Computed values

Q: What does PBEsol on HSE06 geometries give for Mg at the Si position neighboring vanadium at the Si position in 4H-SiC (space group P6₃mc) (4H, charge 0, S=1/2, h-site and k-site Si, nearly C1-symmetric)?
A: The total spin-up minus spin-down population of the C atoms is 0.89 electrons, the total spin-up minus spin-down population of the Mg atoms is 0.05 electrons, the total spin-up minus spin-down population of the Si atoms is 0.06 electrons and the total spin-up minus spin-down population of the V atoms is 0.00 electrons.